{"compound": "Zr2InN", "space_group": "P6_3/mmc, hexagonal", "system": "+2% equibiaxial strain in (11-20)", "method": "PET-OMAD-S (machine-learned potential)", "strain energy [meV atom⁻¹]": 9.661, "average in-plane stress (tensile positive) [GPa]": 4.555}